{"compound": "non-crystalline AlF3", "system": "reaction Al* + 3 F* + H(Me2amd)(g) → Al vacancy + AlF2(Me2amd)(g) + HF(g) (Me2amd = N,N'-dimethylacetamidinate) at a top Al atom (originally bonded to 5 F), 1.39 nm² cell", "method": "ωB97M-V//r²SCAN+rVV10", "remark": "r2SCAN+rVV10 missed its lab check on which materials etch; one site of one small amorphous model", "ΔE_rxn per atom removed (overall reaction) [eV]": 3.80}
{"compound": "ScF3(100), fivefold site", "system": "reaction Sc* + 3 F* + CH4(g) → Sc vacancy + ScF2(CH3)(g) + HF(g) at a top Sc atom (originally bonded to 5 F), 1.62 nm² cell", "method": "r²SCAN+rVV10", "remark": "this method missed its lab check on which materials etch; the vacancy's form may be peculiar to r2SCAN+rVV10", "ΔE_rxn per atom removed (overall reaction) [eV]": 8.07}
{"compound": "m-HfO2(-111) chlorinated to 9.2 Cl per nm²", "system": "reaction Hf* + 4 Cl* + 2 CH3CN(g) → Hf vacancy + HfCl4(CH3CN)2(g) at a top Hf atom (originally bonded to 4 O and 3 Cl), 1.31 nm² cell", "method": "ωB97M-V//r²SCAN+rVV10", "remark": "not checked against measurements; includes the strain of a crowded layer; may include a rearrangement of the surface", "ΔE_rxn per atom removed (overall reaction) [eV]": 0.38}
{"compound": "bare wurtzite ZnO(10-10)", "system": "reaction Zn* + 2 Hacnac(g) → Zn vacancy holding 2 H + Zn(acnac)2(g) (acnac = 4-iminopent-2-en-2-olate) at a top Zn atom (originally bonded to 3 O), 1.34 nm² cell", "method": "rev-vdW-DF2//r²SCAN+rVV10", "remark": "r2SCAN+rVV10 missed its lab check on which materials etch", "ΔE_rxn per atom removed (overall reaction) [eV]": -0.71}
{"compound": "NiCl2(10-14) slab", "system": "reaction Ni* + 2 Cl* + 2 SMe2(g) → Ni vacancy + NiCl2(SMe2)2(g) at a top Ni atom (originally bonded to 5 Cl), 1.44 nm² cell", "method": "HSE06-D3(BJ)//r²SCAN+rVV10", "remark": "not checked against measurements; another spin state is close in energy", "ΔE_rxn per atom removed (overall reaction) [eV]": 1.10}
{"compound": "amorphous Al2O3 film surface carrying 7.2 fluorine atoms per nm²", "system": "reaction Al* + 3 F* + Hacac(g) → Al vacancy + AlF2(acac)(g) + HF(g) at a top Al atom (originally bonded to 2 O and 2 F), 1.11 nm² cell", "method": "RPBE//r²SCAN+rVV10", "remark": "r2SCAN+rVV10 missed its lab check on which materials etch; one patch of a glass that a learned potential made; the surface is metastable, as it has a lower form", "ΔE_rxn per atom removed (overall reaction) [eV]": 0.87}
{"compound": "HfF4(s)", "space_group": "C2/c", "system": "etch reaction HfF4(s) + 4 C2H6(g) → Hf(C2H5)4(g) + 4 HF(g)", "method": "RPBE//r²SCAN+rVV10", "remark": "only r2SCAN+rVV10 has a lab check's verdict", "ΔE_rxn per atom removed (overall reaction) [eV]": 10.63}
{"compound": "MgF2(s)", "space_group": "P42/mnm", "system": "etch reaction MgF2(s) + 2 CO(g) → MgF2(CO)2(g)", "method": "ωB97M-V//r²SCAN+rVV10", "remark": "only r2SCAN+rVV10 has a lab check's verdict", "ΔE_rxn per atom removed (overall reaction) [eV]": 3.41}